Compound, Space group, System, Functional, Remark, Result
freestanding (-101)-oriented monoclinic ZrO2 (P21/c) thin film with a thickness of 7 cation layers, -, before adsorption, one-shot HSE06 on r2SCAN+rVV10 orbitals and geometries, not checked against measurements; the k-mesh can miss a band edge, "electron affinity (from the bulk band edge, mean of both faces) 2.10 eV"
Rh2Si, Pnma, -, r2SCAN + spin-orbit coupling + Boltzmann transport, the same calculation in r2SCAN missed its lab check; the mean free path is too short for Boltzmann transport to be reliable, phonon-limited resistivity at 673 K (along a) 140 μΩ cm; phonon-limited resistivity at 673 K (along b) 152 μΩ cm; phonon-limited resistivity at 673 K (along c) 104 μΩ cm; phonon-limited resistivity at 673 K (averaged over directions) 128 μΩ cm
the reaction TiNBr3* → TiBr3* + N* on N/Ti-terminated TiN(100), -, -, harmonic transition-state theory on optB88-vdW//rev-vdW-DF2, the same calculation in rev-vdW-DF2 missed its lab check on barriers; the saddle has no imaginary mode on a rigid slab, "log10 of the forward rate constant in s⁻¹ (200 °C) -14.7; log10 of the forward rate constant in s⁻¹ (300 °C) -9.9; log10 of the forward rate constant in s⁻¹ (400 °C) -6.5; log10 of the backward rate constant in s⁻¹ (300 °C, per site at unit coverages) 11.9"
amorphous InGaZnO4 surface at a coverage of 6.9 OH per nm², -, "Zr atom (in C8H25N4Zr; bonded to 4 N, and to 2 O of the surface) of reacted Zr(NMe2)4 (turned into C8H25N4Zr (with H from the slab, on Ga and O)), 0.86 nm⁻² coverage", r2SCAN on r2SCAN+rVV10 geometries, "one small patch, and a learned potential made the glass; the surface is metastable, as it has a lower form; other products may be lower", "Bader charge of Zr (ground state) 2.50 e; Bader charge of Zr (with the core hole, counting its charge) 2.44 e; adsorbate's gain of Bader electrons with the core hole (which overstates the charge transfer) 0.35"
the gas-phase dissociative ionization e⁻ + PtF2 → PtF⁺ + F + 2 e⁻, -, -, B2GP-PLYP-D3(BJ)//ωB97X-D3(BJ), not checked against measurements; a ground state's spin is unsure, thermochemical threshold energy at 0 K 14.40 eV
"O-adsorbed NiAl(110) (θ = 13.0 O/nm², initially adsorbate-free surface)", -, 0.92 nm² surface cell, r2SCAN+rVV10, "a rebuilt layer, which a real surface needn't reach; from a provisional projection; r2SCAN+rVV10's magnetism here may be an artefact", mean ICOHP of the intact back bonds to Al before the modification (surface Ni bonded to 1 O of the added atoms) -1.63 eV; mean ICOHP of the intact back bonds to Al after the modification (surface Ni bonded to 1 O of the added atoms) -0.78 eV
Ti5Si3, P63/mcm, "vacancy-mediated migration of Ag, substitutional on the Ti site, paired with V_Ti", optB86b-vdW on r2SCAN geometries, the same calculation in r2SCAN missed its lab check, activation energy of diffusion at a fixed vacancy concentration 2.47 eV
Cu_4 on clean InP(110), -, no reaction with the surface, r2SCAN+rVV10, this method missed its lab check; an atom lies within the surface; rests on an intact structure that is metastable against reacting with the surface, energy of the heaped or upright form less the flat-lying form -0.35 eV
GaAs, F-43m, under [111] uniaxial compressive stress, r2SCAN, past the first instability in r2SCAN, volume change (at 20% compressive strain) -10.1 %; volume change (at 22% compressive strain) -10.6 %; volume change (at 24% compressive strain) -10.8 %
intrinsic SF on (111) in a disordered face-centred cubic Al0.833Ag0.167 alloy, -, unsegregated, r2SCAN, this method missed its lab check, fault energy 186 mJ/m²
the Σ21 (111) twist grain boundary in diamond-cubic C, -, -, r2SCAN, "from thin grains and few k-points, so it can be tenths of an eV off", highest occupied level relative to the bulk valence band maximum -0.12 eV; lowest empty level relative to the bulk conduction band minimum 0.18 eV
"TiO2:Ge (rutile, 1 Ge_Ti in 8 f.u.)", -, "epitaxial (001) film, 0% misfit strain, C2/m phase, ideal rutile frame with a ≤ b", PBEsol, not checked against measurements, lattice constant a 4.576 Å; lattice constant b 4.576 Å; lattice constant c 2.936 Å; volume per formula unit 30.74 Å³; largest deviation of a cell angle from 90° 0.3 degrees
gaseous WO(NMe2)2⁺, -, "doublet, cation of: bis(dimethylamido)oxotungsten", ωB97X-D3(BJ), -, W-O distance 1.675 Å; W-N distance (center to ligand) 1.893 Å; N-W-N angle 129 degrees; N-W-O angle 115 degrees
O_Ni defect 0.5 Å beneath the Ni/Si-terminated (111) surface of NiSi, -, "O relaxes to an off-site position, axes chosen so that b < a < c", RPBE on rescaled rev-vdW-DF2 geometries, the same calculation in rev-vdW-DF2 missed its lab check on pure metals, "substitution energy (O taken from gaseous H2O minus H2, Ni returned to ferromagnetic solid Ni) 0.54 eV"
cubic In2O3, -, "C replacing O, charge state -1, 1 unpaired electron, free-carrier scattering neglected", r2SCAN + T-matrix and Boltzmann transport, this method missed its lab check on dopants that give free carriers; the defect's scattering is probably a little low; leaves out scattering by the defect's spin or reorientation; the change in the bonds probably reaches beyond the atoms calculated, lattice thermal conductivity at 300 K (1e17 defects/cm³) 13.4 W/(m K); lattice thermal conductivity at 300 K (1e18 defects/cm³) 13.4 W/(m K); lattice thermal conductivity at 300 K (1e19 defects/cm³) 13.3 W/(m K); lattice thermal conductivity at 300 K (1e20 defects/cm³) 12.1 W/(m K); lattice thermal conductivity at 300 K (1e21 defects/cm³) 8.10 W/(m K)
C at the coincidence interface of Ru(0001) with two sheets of graphene, -, "one solute atom per 0.82 nm², matched at 13:16 surface cells, rotated by 13.9°, graphene strained by -1% and -1%", r2SCAN+rVV10, "not checked against measurements; an idealized interface, with no sites tried inside the graphene; may not be fully relaxed", free-surface segregation energy from an interstitial site in bulk Ru (negative if bound) (solute on the graphene fracture surface) 4.85 eV
the gas-phase reaction Al(N(CH3)2)(CH3)2 → AlH(CH3)2 + CH3NCH2, -, -, CCSD(T)//PBE0-D3(BJ), the same calculation in ωB97M-V missed its lab check on main-group barriers; the saddle lies below the separated products, activation enthalpy at 298 K (one step) 165.2 kJ/mol
amorphous silicon oxycarbide with 9% C and no H (modelled as Si42C10O64), -, "reaction Si-C + H2 → Si-H + H-C of one molecule with one Si-C bond, at one 1.92 Å bond picked as typical, with the attacked Si bonded to 2 O and 2 C, and the leaving C to 4 Si at angles of 100°, 110° and 113° to the bond", PBE0-D3(BJ) on r2SCAN+rVV10 geometries, the same calculation in r2SCAN+rVV10 missed its lab check on reaction energies; the glass is a bond-switching model, "reaction energy (from the free gas and the empty glass, negative if favourable) 1.10 eV"
gaseous Sn(OH)(dmamp), -, name: (1-dimethylamino-2-methyl-2-propoxo)(hydroxo)tin, B2GP-PLYP-D3(BJ)//ωB97X-D3(BJ), not checked against measurements, vertical ionization energy 8.26 eV; adiabatic ionization energy 7.77 eV; adiabatic electron affinity (the anion is rearranged) -0.07 eV; anion vertical detachment energy (the anion is rearranged) 1.01 eV
La3Ni3Zn, Cmcm, axes a < b < c, r2SCAN, -, lattice constant a 4.289 Å; lattice constant b 10.046 Å; lattice constant c 13.666 Å
SiH2(ads) → SiH(ads) + H(ads) on Si-terminated PtSi(011) (axes b < a < c), -, -, harmonic transition-state theory on r2SCAN+rVV10//rev-vdW-DF2, the same calculation in rev-vdW-DF2 missed its lab check on barriers, "log10 of the forward rate constant in s⁻¹ (200 °C) 6.9; log10 of the forward rate constant in s⁻¹ (300 °C) 7.9; log10 of the forward rate constant in s⁻¹ (400 °C) 8.7; log10 of the backward rate constant in s⁻¹ (300 °C, per site at unit coverages) 4.3"
hydrogen-terminated Si(001)-2×1 surface, -, "reaction AsH3(g) + H* → AsH2* + H2(g) (exchange with a surface group; the two bonds swap partners) at a surface Ge atom next to Ge, 2.36 nm² surface cell", ωB97M-V//r2SCAN+rVV10 with a CCSD(T) cluster correction, not checked against measurements, "activation barrier (from the adsorbed state) 2.27 eV; transition-state energy (relative to the separated reactants) 2.03 eV; reverse barrier (from the adsorbed products) 2.58 eV; overall barrier (largest rise from any state to a later one, desorption included) 2.27 eV"
amorphous Al2O3 surface at a coverage of 7.2 OH per nm², -, "C atom (in C3H9Si; bonded to 3 H and Si; one of 3 alike) of reacted SiMe3Cl (split into C3H9Si (on O) and Cl (with no bond to the surface)), 0.90 nm⁻² coverage", r2SCAN on r2SCAN+rVV10 geometries, "one small patch, and a learned potential made the glass; the surface is metastable, as it has a lower form; other products may be lower", "Bader charge of C (ground state) -0.71 e; Bader charge of C (with the core hole, counting its charge) -1.40 e; adsorbate's gain of Bader electrons with the core hole (which overstates the charge transfer) 0.08"
"F-covered monoclinic HfO2(-111), 18.3 F atoms/nm²", -, "ligand transfer F* + Hhfac → hfac* + HF, which hands hfac to a top Hf atom (originally bonded to 5 F and 3 O), 1.31 nm² surface cell", rev-vdW-DF2//r2SCAN+rVV10, "r2SCAN+rVV10 missed its lab check on barriers; the barrier may be largely the molecule's release from another site; the starting site has a lower form; the surface is metastable, as it has a lower form", activation barrier (from the adsorbed state) 1.17 eV; transition-state energy (relative to the separated reactants) 0.61 eV; reverse barrier (from an intermediate) 1.03 eV